Computed values

monoclinic zirconium(IV) oxide, As replacing O, 3-fold Zr-coordinated O site, mean distance 2.09 Å, total magnetic moment 1 μB for q = +6 and 0 μB for q = +5, metastable configuration for q = +5; HSE06 hybrid DFT (remark: it has rearranged away from the named sites; one charge is never the lowest (negative U); an unsure charge correction); mass-weighted displacement ΔQ between the charge states (+6/+5): 3.61 amu^½ Å; largest displacement of an atom between the charge states (+6/+5): 0.37 Å
low quartz (silicon(IV) oxide), Tc replacing Si, net spin moment: 4 μB for charge -1, 3 μB for charge -2; DD-r2SCAN; mass-weighted displacement ΔQ between the charge states (-1/-2): 3.37 amu^½ Å; largest displacement of an atom between the charge states (-1/-2): 0.35 Å
4H-carborundum, Sc replacing Si adjacent to vanadium replacing Si, on two quasi-cubic Si lattice sites, total spin moment 1 μB in the -1 charge state and 2 μB in the -2 charge state; HSE06 hybrid DFT (remark: the pair isn't bound at some charges); mass-weighted displacement ΔQ between the charge states (-1/-2): 0.74 amu^½ Å; largest displacement of an atom between the charge states (-1/-2): 0.12 Å
monoclinic hafnium(IV) oxide [P2_1/c], Sr replacing Hf adjacent to an O vacancy, 3-fold Hf-coordinated O site, mean distance 2.08 Å, total magnetic moment 1 μB for q = +1 and 0 μB for q = 0; HSE06 hybrid DFT (remark: one charge is never the lowest (negative U)); mass-weighted displacement ΔQ between the charge states (+1/0): 3.04 amu^½ Å; largest displacement of an atom between the charge states (+1/0): 0.31 Å
beta-trisilicon tetranitride, C replacing N adjacent to H in an interstitial position, 3-fold Si-coordinated N site, mean distance 1.73 Å, total magnetic moment 0 μB for q = +2 and 1 μB for q = +1, metastable configuration for q = +1; HISS (remark: one charge is never the lowest (negative U); the pair isn't bound at some charges); mass-weighted displacement ΔQ between the charge states (+2/+1): 3.39 amu^½ Å; largest displacement of an atom between the charge states (+2/+1): 0.61 Å
wurtzite zinc monoxide, Se replacing O, net spin moment: 1 μB for charge +1, 0 μB for charge 0; DD-r2SCAN; mass-weighted displacement ΔQ between the charge states (+1/0): 2.39 amu^½ Å; largest displacement of an atom between the charge states (+1/0): 0.19 Å
α-aluminum(III) oxide [R-3c], Ta in an interstitial position, net spin moment: 1 μB for charge +4, 0 μB for charge +3; r2SCAN meta-GGA (remark: the same atoms are lower as another defect; an unsure charge correction); mass-weighted displacement ΔQ between the charge states (+4/+3): 4.32 amu^½ Å; largest displacement of an atom between the charge states (+4/+3): 0.75 Å
tetragonal rutile tin(IV) oxide, Cd replacing Sn, net spin moment: 1 μB for charge -1, 0 μB for charge -2; HSE06 hybrid DFT; mass-weighted displacement ΔQ between the charge states (-1/-2): 1.34 amu^½ Å; largest displacement of an atom between the charge states (-1/-2): 0.09 Å
V_O near the SiO2/4H-SiC(1-100) interface, 2.0 Å from interface 1 in a-SiO2, coordinated by 2 Si; HSE06 hybrid DFT (remark: one site in one model; one charge is only metastable; a nearby site is lower; a lower state of another sort isn't counted; this method missed its lab check; includes rebonding); mass-weighted displacement ΔQ between the charge states (+2/0): 10.2 amu^½ Å
tetragonal SrTiO3 [I4/mcm], Mn on Ti's site, net spin 3 μB at charge 0 and 4 μB at charge -1; r2SCAN meta-GGA (remark: depends on the cell's size; may include a distortion of the host itself); mass-weighted displacement ΔQ between the charge states (0/-1): 3.47 amu^½ Å; largest displacement of an atom between the charge states (0/-1): 0.20 Å
wurtzite gallium mononitride, Al replacing Ga adjacent to Zn replacing Ga, net spin moment: 1 μB for charge 0, 0 μB for charge -1; HISS; mass-weighted displacement ΔQ between the charge states (0/-1): 2.62 amu^½ Å; largest displacement of an atom between the charge states (0/-1): 0.26 Å
cubic yttrium sesquioxide [Ia-3], Sb replacing Y, 6-fold O-coordinated Y site, mean distance 2.28 Å, total magnetic moment 0 μB for q = 0 and 1 μB for q = -1, metastable configuration for q = -1; r2SCAN meta-GGA (remark: one charge is never the lowest (negative U)); mass-weighted displacement ΔQ between the charge states (0/-1): 6.33 amu^½ Å; largest displacement of an atom between the charge states (0/-1): 0.51 Å
rutile titanium(IV) oxide, Al replacing Ti, net spin moment: 2 μB for charge +1, 1 μB for charge 0; HSE06 hybrid DFT (remark: depends on the cell's size); mass-weighted displacement ΔQ between the charge states (+1/0): 4.21 amu^½ Å; largest displacement of an atom between the charge states (+1/0): 0.25 Å
MgO [Fm-3m], Au on Mg's site, net spin 2 μB at charge +1 and 1 μB at charge 0; HISS (remark: the spin is unsure); mass-weighted displacement ΔQ between the charge states (+1/0): 1.60 amu^½ Å; largest displacement of an atom between the charge states (+1/0): 0.21 Å
hafnium zirconate [Pc], S replacing O, 2Hf+2Zr-coordinated O site (mean 2.19 Å), net spin polarization 1 μB in the +5 charge state and 0 μB in the +4 charge state, +5 state taken in its metastable configuration; DD-r2SCAN (remark: it has rearranged away from the named sites; one charge is never the lowest (negative U); an unsure charge correction; a lower structure may be missing); mass-weighted displacement ΔQ between the charge states (+5/+4): 2.72 amu^½ Å; largest displacement of an atom between the charge states (+5/+4): 0.16 Å
diamond cubic elemental silicon [Fd-3m], substitutional Au dopant adjacent to interstitial Si, net spin moment: 1 μB for charge 0, 0 μB for charge -1, metastable defect configuration for charge -1; HSE06 hybrid DFT (remark: it has rearranged away from the named sites; one charge is never the lowest (negative U)); mass-weighted displacement ΔQ between the charge states (0/-1): 0.24 amu^½ Å; largest displacement of an atom between the charge states (0/-1): 0.01 Å
rutile germanium(IV) oxide, Mo replacing Ge, net spin moment: 1 μB for charge +1, 2 μB for charge 0; HSE06 hybrid DFT; mass-weighted displacement ΔQ between the charge states (+1/0): 0.85 amu^½ Å; largest displacement of an atom between the charge states (+1/0): 0.05 Å
cubic diindium trioxide, Pd replacing In, 6-fold O-coordinated In site, mean distance 2.18 Å, total magnetic moment 0 μB for q = +1 and 1 μB for q = 0; HSE06 hybrid DFT; mass-weighted displacement ΔQ between the charge states (+1/0): 2.19 amu^½ Å; largest displacement of an atom between the charge states (+1/0): 0.26 Å
w-aluminium nitride, B replacing Al adjacent to a N vacancy, net spin moment: 1 μB for charge 0, 0 μB for charge -1; r2SCAN meta-GGA; mass-weighted displacement ΔQ between the charge states (0/-1): 4.55 amu^½ Å; largest displacement of an atom between the charge states (0/-1): 0.96 Å
zinc-blende gallium monoarsenide, Ga-on-As antisite adjacent to H in an interstitial position, net spin moment: 0 μB for charge +1, 1 μB for charge 0; r2SCAN meta-GGA (remark: the spin is unsure); mass-weighted displacement ΔQ between the charge states (+1/0): 1.49 amu^½ Å; largest displacement of an atom between the charge states (+1/0): 0.09 Å
hexagonal lanthanum sesquioxide [P-3m1], N replacing O, net spin moment: 0 μB for charge +1, 1 μB for charge 0, metastable defect configuration for charge 0; HSE06 hybrid DFT (remark: one charge is never the lowest (negative U)); mass-weighted displacement ΔQ between the charge states (+1/0): 4.29 amu^½ Å; largest displacement of an atom between the charge states (+1/0): 0.36 Å